Simulation summary

With GGA-PBEsol, we obtain for rhombohedral NaNCO (space group R-3, No. 148) (on the lattice of AgNCO) a calculated band gap of 5.04 eV.
Calculations on tetragonal Ge5C (space group I-4m2, No. 119) with optB88-vdW yield a density of states within about 0.2 eV of the Fermi energy of 0.136 states/eV per atom.